Task: estimate the LAK on r2SCAN geometries result for an O atom (bonded to 1 In, 2 Ga and 1 Zn; 3.51 Å from the defect) at interstitial H (charge +1; as a hydroxyl; nearest metals Zn at 2.3 Å, Ga at 2.5 Å, Ga at 2.6 Å, In at 2.6 Å and In at 2.9 Å) in In-Ga-Zn oxide (amorphous, 2:1:3 metal atomic ratio) (remark: such values missed their lab check; a learned potential made the glass).
Answer: quadrupole coupling C_Q of ¹⁷O -1.71 MHz

Task: estimate the HSE06 on r2SCAN geometries result for an O atom (bonded to 2 Ga and 1 Zn; 3.17 Å from the defect) at an O vacancy (charge 0; the missing O was bonded to 3 Ga; nearest metals Ga at 1.3 Å, Ga at 1.8 Å, Ga at 2.9 Å, Zn at 3.4 Å and Ga at 3.5 Å) in amorphous Ga-Zn-O with Ga:Zn = 2:1 (remark: such values missed their lab check; a learned potential made the glass; includes a lasting rearrangement of the glass).
Answer: quadrupole coupling C_Q of ¹⁷O -3.93 MHz